Calculations on VCrIr3Fe3 [P-6m2] with LAK (remark: doubtful: the cells may be in different spin or electronic states, so their differences needn't come from the stated change) yield an electronic density of states near the Fermi level (within about 0.2 eV) of 0.923 states/eV per atom, a spin polarization P close to the Fermi level of -45.86 % and a maximum spin magnetic moment on a single atom of 3.054 μ_B.
With r2SCAN+rVV10, we obtain for ordered Sn₀.₂Ge₀.₈ [Imma] ((100) biaxial strain, ε∥ = +2.4%, ε⊥ = 0) an electronic density of states near the Fermi level (within about 0.2 eV) of 0.052 states/eV per atom, an elastic strain energy of 13.26 meV atom⁻¹ and an average in-plane normal stress (+ tensile, − compressive) of 3.374 GPa.
With PBEsol+SOC, we obtain for ZrPtZn [P-62m] an electronic density of states near the Fermi level (within about 0.2 eV) of 0.585 states/eV per atom.
Calculations on ordered ZrSiTe₀.₅Se₀.₅ [P4mm] (+2% (110) biaxial strain) with HSE yield an electronic density of states near the Fermi level (within about 0.2 eV) of 0.113 states/eV per atom, an elastic strain energy of 7.462 meV atom⁻¹ and an average in-plane normal stress (+ tensile, − compressive) of 2.806 GPa.
With GGA-PBEsol, we obtain for MoW₂AlN₄ [P3m1] an electronic density of states near the Fermi level (within about 0.2 eV) of 0.571 states/eV per atom, a polycrystalline shear modulus in the Voigt-Reuss-Hill approximation of 80.24 GPa, a Young's modulus (Voigt–Reuss–Hill average) of 219.2 GPa, a stiffness matrix element C11 of 368.4 GPa, a stiffness matrix element C12 of 166.6 GPa and a stiffness matrix element C13 of 215.9 GPa.
Calculations on Co₂AlSi₂ [P-3m1] ((10-10) biaxial strain, ε∥ = +1.5%, ε⊥ = 0) with GGA-PBEsol yield an electronic density of states near the Fermi level (within about 0.2 eV) of 0.301 states/eV per atom, an elastic strain energy of 8.008 meV atom⁻¹ and an average in-plane normal stress (+ tensile, − compressive) of 6.822 GPa.
With HSE, we obtain for MgY₂ScO [P4/mmm] an electronic density of states near the Fermi level (within about 0.2 eV) of 0.665 states/eV per atom.
Calculations on Sc₃GeTe₂ [Immm] with N12 yield an electronic density of states near the Fermi level (within about 0.2 eV) of 0.396 states/eV per atom.